Q: What does rev-vdW-DF2 give for Ir(CH₂CHCHCH₂)* → Ir(CH₂CHCHCH)* + H* on Ir(100) (remark: this method missed its lab check)?
A: The E_TS − E_IS, with the adsorbed reactant as initial state is 0.45 eV.

Task: estimate the RPBE//rev-vdW-DF2 result for the reaction Rh(hfac)(CO)2* → Rh(CO)2* + hfac* on Rh(111) precovered with 0.6 hfac per nm² (1.57 nm² cell, hfac: hexafluoroacetylacetonate) (remark: the saddle is mainly another motion than the bond's breaking).
Answer: E_TS − E_IS, with the adsorbed reactant as initial state 0.88 eV, E_TS relative to the gas-phase reactant 0.93 eV and transition-state destabilization relative to the clean surface, both energies referenced to the gas (positive = less stable) 0.46 eV

Task: estimate the r2SCAN+rVV10//rev-vdW-DF2 result for CH₃CH₂I* → CH₂CH₂I* + H* on Mo(110) precovered with 1.8 CH₂CHCHCH₂/nm² (surface cell area 1.12 nm²) (remark: the same calculation in rev-vdW-DF2 missed its lab check on clean surfaces' barriers; the layer has a lower arrangement that the search missed; the saddle is mainly another motion than the bond's breaking; further bonds break past the saddle).
Answer: E_TS − E_IS, with the adsorbed reactant as initial state 0.07 eV

Task: estimate the RPBE//rev-vdW-DF2 result for the reaction N2H4* → NH2NH* + H* on Ru(0001) precovered with 1.9 (MeCp) per nm² (1.59 nm² cell).
Answer: E_TS − E_IS, with the adsorbed reactant as initial state 0.90 eV and activation barrier for the back reaction starting from separately adsorbed products 1.42 eV

Q: What does r2SCAN+rVV10//rev-vdW-DF2 give for iPr-amd ligand loss from adsorbed Al(iPr-amd)(C₂H₅)₂, giving Al(C₂H₅)₂* + iPr-amd* on Al-terminated NiAl(100) (iPr-amd: N,N'-diisopropylacetamidinate) (remark: the same calculation in rev-vdW-DF2 missed its lab check; a bond is so stretched that an adsorbate may be little more than its pieces)?
A: The E_TS − E_IS, with the adsorbed reactant as initial state is 0.55 eV.

Q: What does RPBE//rev-vdW-DF2 give for the reaction CH2OH* → CHOH* + H* on Al/Cu-terminated θ-CuAl2(101)?
A: The E_TS − E_IS, with the adsorbed reactant as initial state is 1.43 eV.

Q: What does rev-vdW-DF2 give for SiH₄* → SiH₃* + H* on the Si-terminated CoSi₂(111) surface with 6.3 CH₂CHCH₂/nm² preadsorbed (surface cell area 1.12 nm²) (remark: this method missed its lab check on clean surfaces' barriers; the surface itself rearranges; the barrier may be too high, as the path starts above the reactants' lowest state; the layer rearranges into a higher form than its reference, and a lower one may exist; the search may have missed a lower arrangement of the layer; the barrier may be too low, as DFT didn't follow the whole path)?
A: The E_TS − E_IS, with the adsorbed reactant as initial state is 2.34 eV.

Task: estimate the rev-vdW-DF2 result for the reaction Ti(N(CH3)2)2Cl2* → Ti(N(CH3)2)2Cl* + Cl* on Si/Ti-terminated C54-TiSi2(131) (axes a < b < c) (remark: this method missed its lab check; the saddle has no imaginary mode on a rigid slab; it probably has a faster way to split).
Answer: E_TS − E_IS, with the adsorbed reactant as initial state 0.52 eV and E_TS relative to the gas-phase reactant -2.78 eV